compound	case	functional	remark	charge state stable throughout the bixbyite In2O3 bandgap [e]
V_O–Cl complex near the a-Al2O3/bixbyite In2O3(001) interface	7.3 Å into the bixbyite In2O3 from interface 1	HSE	one site in one model; shallow levels aren't counted	1